Task: estimate the LC-ωPBE-D3(BJ)/SMD//B3LYP-D4 result for the rupture of the Si–O linkage of Si(OH)2F-OH by H3PO4 acting together with H3O⁺ in water (associative reaction path, 1 M etchant as a preformed complex, 3 added explicit waters) (remark: this method missed its lab check).
Answer: relative Gibbs energy of TS3 (Si-O scission, 25 °C, separated reactants = 0) 46.9 kJ/mol and ΔG of the product complex vs. separated reactants (25 °C) 21.9 kJ/mol

Task: estimate the r2SCAN-D4/SMD//B3LYP-D4 result for hydrolysis of the Si–N bond in the silicon nitride cluster model Si(NHSiH3)(NH2)2-NHSiH3 by water in aqueous solution (extra explicit H2O: 3, medium: pure water, mechanism: associative) (remark: this method missed its lab check; in ωB97M-V/SMD it lies below a neighboring minimum, so is no barrier from that side).
Answer: ΔG‡ for H transfer via TS3 measured from the separated reactants at 25 °C 23.5 kJ/mol

Task: estimate the ωB97M-V/SMD//B3LYP-D4 result for the Si–N scission reaction between F⁻ and a water-solvated silicon nitride cluster (Si(NH2)2(OH)-NHSiH3) (plus 4 explicit H2O, etchant conc. 1 M, proceeding associatively) (remark: this method missed its lab check; in ωB97M-V/SMD it lies below a neighboring minimum, so is no barrier from that side).
Answer: TS3 free energy vs. free reactants (H transfer with Si-N bond rupture, 25 °C) 53.2 kJ/mol

Task: estimate the ωB97M-V/SMD//B3LYP-D4 result for the aqueous cleavage of the Ge-Ge bond of Ge(OH)3-GeH3 (a cluster model of germanium) by HF with H3O⁺ (3 further explicit waters, etchant at 1 mol/L, its parts already together, associative path) (remark: this method missed its lab check; in ωB97M-V/SMD it lies below a neighboring minimum, so is no barrier from that side).
Answer: ΔG‡ for H transfer via TS3 measured from the separated reactants at 25 °C 168.2 kJ/mol

Q: What does ωB97M-V/SMD//B3LYP-D4 give for the aqueous cleavage of the Si-N bond of Si(OSi(OH)3)(OH)2-NHSiH3 (a cluster model of nitride with silica on it) by F⁻ with NH4⁺ (associative reaction path, 1 M etchant as a preformed complex, 3 added explicit waters) (remark: this method missed its lab check; in ωB97M-V/SMD it lies below a neighboring minimum, so is no barrier from that side)?
A: The ΔG‡ for H transfer via TS3 measured from the separated reactants at 25 °C is 21.1 kJ/mol and the ΔG(isolated reactants → Si–N cleavage TS4) at 25 °C is 26.2 kJ/mol.

Task: estimate the r2SCAN-D4/SMD//B3LYP-D4 result for the aqueous cleavage of the Si-N bond of Si(NHSiH3)(NH2)2-NH2 (a cluster model of silicon nitride) by water (helped by NH3) (3 further explicit waters, etchant at 1 mol/L, associative path) (remark: this method missed its lab check).
Answer: relative Gibbs energy of TS3 (Si-N scission, 25 °C, separated reactants = 0) -4.7 kJ/mol and ΔG of the product complex vs. separated reactants (25 °C) -54.3 kJ/mol

Q: What does LC-ωPBE-D3(BJ)/SMD//B3LYP-D4 give for the wet chemical oxidation of the Ge-Si bond in SiGe (cluster model Ge(SiH3)(OH)2-SiH3) by aqueous H2O2 (6 more waters included explicitly, 1 mol dm⁻³ etchant, oxidation proceeds stepwise) (remark: this method missed its lab check; no saddle was found, so a constrained structure stands in for it)?
A: The relative Gibbs energy of TS3 (Ge-Si scission, 25 °C, separated reactants = 0) is 75.5 kJ/mol.

Task: estimate the r2SCAN-D4/SMD//B3LYP-D4 result for the aqueous cleavage of the Si-O bond of SiF3-OGa(OH)2(H2O) (a cluster model of a silicate of Ga) by water (helped by H3PO4) (3 further explicit waters, etchant at 1 mol/L, associative path) (remark: this method missed its lab check; the vibrations don't confirm a saddle; includes the metal's uptake of water; the metal may hold too few waters; forms with a further bridge, which can be much lower, were left out).
Answer: TS3 free energy vs. free reactants (H transfer with Si-O bond rupture, 25 °C) -4.2 kJ/mol